{"compound": "Sr₆Pt₂Au(10-10) slab", "space_group": "#162", "system": "12.9 Å film", "method": "r2SCAN", "work function [eV]": 2.68}
{"compound": "Co₂Pt₂NiAl(010) slab", "space_group": "#12", "system": "5.5 Å film", "method": "MACE-MPA-0 (machine-learned potential)", "surface energy [J/m²]": 1.93}
{"compound": "InGa₃NAs₃", "space_group": "#6", "system": "neutral indium vacancy (V_{In}), 32-atom cell, from the pure elements", "method": "r²SCAN+rVV10", "remark": "doubtful: it includes the strain energy of another functional's geometry", "defect formation energy [eV]": 2.76}
{"compound": "Ni₄ZnAl₃", "space_group": "#123", "method": "PBEsol", "lowest optical phonon at the zone centre (negative if imaginary) [cm⁻¹]": 114.0}
{"compound": "ZrTi₄Ir", "space_group": "#12", "system": "molybdenum substitutional on titanium (Mo_{Ti}) (13-fold site), 1 in 24", "method": "HSE06", "density of states within about 0.4 eV of the Fermi level [states/eV per atom]": 0.611}
{"compound": "Ba₆Sn₃Al₂In", "space_group": "#8", "method": "PBEsol", "density of states within about 0.4 eV of the Fermi level [states/eV per atom]": 0.712, "energy of mixing from Ba2SnAl and Ba2SnIn in the R3m structure [meV/atom]": 1.017}
{"compound": "Zr₄FeCo", "space_group": "#97", "method": "optB88-vdW", "density of states within about 0.4 eV of the Fermi level [states/eV per atom]": 1.066}
{"compound": "Fe₃Co₂Ni(11-20) slab", "space_group": "#156", "system": "6.1 Å film", "method": "PBEsol", "remark": "not the ground state", "density of states within about 0.2 eV of the Fermi level [states/eV per atom]": 1.150, "spin polarisation near the Fermi level [%]": -57.95, "largest spin moment on one atom [μB]": 2.944}
{"compound": "Fe11Si5", "space_group": "Pm-3m", "method": "PBEsol+DMFT", "largest lasting moment of a d shell in the paramagnet [μB]": 2.348, "largest instantaneous moment of a d shell [μB]": 2.610}
{"compound": "Ti₂NiAl(100) slab", "space_group": "#139", "system": "4.1 Å film", "method": "HSE06", "theoretical band gap [eV]": 0.00}
{"compound": "Ti₅Ru₄Ga(110) slab", "space_group": "#123", "system": "6.5 Å film", "method": "r2SCAN", "mean distance to the nearest neighbour [Å]": 2.584, "distance between the film's outermost nuclei [Å]": 4.960, "shortest distance between two atoms [Å]": 2.482}
{"compound": "VNi2Ga", "space_group": "I4/mmm", "system": "(100) surface, 5.9 Å film", "method": "r2SCAN", "density of states within about 0.2 eV of the Fermi level [states/eV per atom]": 0.899}
{"compound": "SrMgAu₅(100) slab", "space_group": "#119", "system": "3.6 Å film", "method": "r2SCAN", "work function [eV]": 4.78}
{"compound": "In2AsSb", "space_group": "Pm", "system": "neutral Sb-on-In antisite (site 3 of 6), 24-atom cell, from the pure elements", "method": "TM", "remark": "doubtful: it includes the strain energy of another functional's geometry", "defect formation energy [eV]": 1.48}
{"compound": "GaAl7N8", "space_group": "Fmm2", "system": "neutral Ga-on-Al antisite (site 3 of 4), 64-atom cell, from the pure elements", "method": "GAM", "remark": "doubtful: it includes the strain energy of another functional's geometry", "defect formation energy [eV]": 1.30}
{"compound": "Al₆PAs₅", "space_group": "#115", "method": "AK13", "theoretical widest gap near the Fermi level [eV]": 2.673, "theoretical gap between filled and empty levels [eV]": 2.673}
{"compound": "TiPt3Si3Ge", "space_group": "Pm", "method": "r²SCAN+SOC", "density of states within about 0.4 eV of the Fermi level [states/eV per atom]": 0.462}
{"compound": "AgNi5Te8", "space_group": "I-4m2", "system": "neutral Te vacancy (next to 1 Ag and 3 Ni), 28-atom cell", "method": "PBEsol", "density of states within about 0.4 eV of the Fermi level [states/eV per atom]": 0.592}
{"compound": "BaAl₂O₄", "space_group": "#182", "system": "sulfur substitutional on oxygen (S_{O}) (5-fold site), 1 in 24", "method": "HSE06", "theoretical widest gap near the Fermi level [eV]": 5.289, "theoretical gap between filled and empty levels [eV]": 5.289, "measured": "undoped BaAl2O4 (P63): band gap = 5.8 eV (approximate)"}
{"compound": "La₂Rh₃AuSb₄", "space_group": "#115", "method": "HISS", "density of states within about 0.4 eV of the Fermi level [states/eV per atom]": 0.316}
{"compound": "RhPd₂In₆(10-10) slab", "space_group": "#164", "system": "7.8 Å film", "method": "MS1", "remark": "doubtful", "density of states within about 0.2 eV of the Fermi level [states/eV per atom]": 0.479}
{"compound": "MnCoPt₆Pd₂Ni₂", "space_group": "#6", "method": "OFR2", "net moment [μB per atom]": 0.80}
{"compound": "Cu₃Sn", "system": "(0001) thin film, about 8 Å thick, with Sb for the outermost Sn", "method": "r2SCAN", "density of states within about 0.2 eV of the Fermi level [states/eV per atom]": 0.350}
{"compound": "CoAgAl", "space_group": "I4mm", "system": "(110) surface, 8.2 Å film", "method": "r2SCAN", "density of states within about 0.2 eV of the Fermi level [states/eV per atom]": 0.636}
{"compound": "Hg₅ZnTe₆", "space_group": "#156", "system": "indium substitutional on mercury (In_{Hg}) (site 3 of 5), 1 in 15", "method": "LDA", "remark": "doubtful: it includes the strain energy of another functional's geometry", "substitution energy [eV]": 0.13}
{"compound": "AgZn₄(001) slab", "space_group": "#12", "system": "5.5 Å film", "method": "r2SCAN", "surface energy [J/m²]": 0.99}
{"compound": "Sn₅Se₆(010) slab", "space_group": "#12", "system": "6.1 Å film", "method": "HSE06", "theoretical band gap [eV]": 0.00}
{"compound": "HfZr₄N(110) slab", "space_group": "#2", "system": "7.4 Å film", "method": "r2SCAN", "surface energy [J/m²]": 1.90}
{"compound": "FrZnI₃(010) slab", "space_group": "#36", "system": "22.1 Å film", "method": "r2SCAN", "mean distance to the nearest neighbour [Å]": 2.891, "distance between the film's outermost nuclei [Å]": 19.26, "shortest distance between two atoms [Å]": 2.569}
{"compound": "MnPtCu2", "space_group": "I4/mmm", "system": "(100) surface, 3.7 Å film", "method": "r2SCAN", "surface energy [J/m²]": 1.77}
{"compound": "B2 PdAl", "space_group": "#221", "method": "PBEsol", "density of states within about 0.4 eV of the Fermi level [states/eV per atom]": 0.322}
{"compound": "LaPt₂Zn₂(100) slab", "space_group": "#139", "system": "6.0 Å film", "method": "r2SCAN", "remark": "doubtful", "density of states within about 0.2 eV of the Fermi level [states/eV per atom]": 0.322}